Calculated properties

With LAK, we obtain for cubic Pd4RuTa (F-43m, No. 216) (at the lattice parameters of TaRuNi4) a density of states within about 0.2 eV of the Fermi level of 0.744 states/eV per atom.
With hybrid DFT (HSE06), we obtain for rhombohedral CoSr2Ge (R3m, No. 160) (uniaxially strained by +2% along [0001]) a volume of 31.2 Å³/atom.
With DFT (r2SCAN), we obtain for SrAg2SnS3Se (P1) a computed smallest direct gap of 1.046 eV.
Calculations on Al2Se5 (C2/m) with r2SCAN+D3(BJ) yield a volume of 24.9 Å³/atom.
With DFT (r2SCAN), we obtain for monoclinic Al6NiTi (C2, No. 5) (uniaxially strained by -1.6% along [100]) a longest distance from Al to its first shell of neighbours of 2.860 Å and a mean transverse strain of 0.410 %.
With DFT (r2SCAN), we obtain for rhombohedral Al7P2As3N2 (R3m, No. 160) a formation energy of -0.62 eV/atom.
Calculations on D019 InTi3 with AM05 yield a density of states within about 0.2 eV of the Fermi level of 0.995 states/eV per atom.
With SevenNet-l3i5 (machine-learned potential), we obtain for hexagonal Al3CoPt2Hf3 (P-62m, No. 189) a shear modulus (Hill average) of 18.52 GPa, a Young's modulus (Hill average) of 53.38 GPa, an elastic constant C11 of 180.2 GPa, an elastic constant C12 of 138.5 GPa, an elastic constant C13 of 146.6 GPa and an elastic constant C33 of 150.5 GPa.